First-principles data

Ti₄AuPN₂ in #187 was studied in r2SCAN, where its formation energy equals -1.39 eV per atom. Within r2SCAN, Sr₂Pd₃GaSn₄ in #115 is found to have a unscreened plasma energy of free electrons of 4.79 eV, a least unscreened plasma energy over polarisations of 3.33 eV, a lowest plasmon of 12.10 eV, a plasmonic quality −ε1/ε2 at 633 nm of 0.60, a sunlight absorbed by an opaque piece of 37 % and a daylight through a 10 nm film of 36 %. CuSi2P3 in Imm2 was studied in r2SCAN, where its interband onset equals 1.71 eV, its sunlight absorbed by an opaque piece equals 64 %, its daylight through a 10 nm film equals 44 %, its width of hyperbolic range equals 0.00 eV and its mean interband ε2 from 800 to 2500 nm equals 0.53. InGaTiF₆ in #5 was studied in r²SCAN+U, where its electron mass within layers equals 12 m_e, its electron density of states mass equals 12 m_e, its effective density of conduction states at 300 K equals 1.1e+21 per cm³, its distance to the next conduction band equals 0.00 eV, its hole mass equals 1.7 m_e and its hole mass within layers equals 1.6 m_e.